According to MACE-MPA-0 (machine-learned potential), Fe4Co2PtNi [C2/m] has a heat of formation of 0.0 eV atom⁻¹.

At the SCAN level, Li₂BiAsSnS₆ [P3] (remark: doubtful: it includes the strain energy of another functional's geometry) shows a heat of formation of -0.6 eV atom⁻¹.

According to DFT-PBE, Ta₃VSe₈ [P3m1] (remark: doubtful: it includes the strain energy of another functional's geometry) has a heat of formation of -0.8 eV atom⁻¹.

According to DFT-PBEsol, Mn2AgZn [P4/mmm] has a heat of formation of 0.2 eV atom⁻¹.

According to DFT (LDA), ordered In₀.₅Al₀.₅P₀.₅As₀.₅ [P3m1] has a heat of formation of -0.3 eV atom⁻¹.

Experimentally, Ge3N4 (phase not stated) has a formation enthalpy of -15.1 kcal/mol (298 K). At the PET-OMAD-S (machine-learned potential) level, phenacite-type Ge₃N₄ shows a heat of formation of -0.2 eV atom⁻¹.

At the PBE+D3(BJ) level, WMo3Te8 [Pm] shows a heat of formation of -0.2 eV atom⁻¹.

At the optB88-vdW level, Hf6CN5 [C2/m] (remark: doubtful: it includes the strain energy of another functional's geometry) shows a heat of formation of -2.0 eV atom⁻¹.

According to PBE+D3(BJ), MoReS₄ [P-6m2] has a heat of formation of -0.7 eV atom⁻¹.

According to SevenNet-0 (machine-learned potential), CaMnSe₂ [I4₁/amd] has a heat of formation of -1.2 eV atom⁻¹.

At the revPBE level, InVP₂Cl₂ [P-6m2] (remark: doubtful: it includes the strain energy of another functional's geometry) shows a heat of formation of -0.3 eV atom⁻¹.

According to DFT (LDA), BiAlO₃ [R3m] has a heat of formation of -2.5 eV atom⁻¹.

At the PET-OMAD-S (machine-learned potential) level, TiMoC₂ [P4/mmm] shows a heat of formation of -0.5 eV atom⁻¹.

According to PET-OMAD-S (machine-learned potential), NbSiC₂ [P6₃mc] has a heat of formation of 0.1 eV atom⁻¹.

According to PBE+U, Gd₃Pt₂Ga₅Ge₄ [Immm] has a heat of formation of -0.5 eV atom⁻¹.

According to SevenNet-0 (machine-learned potential), Mn₆AlSnC₂ [P4/mmm] has a heat of formation of -0.2 eV atom⁻¹.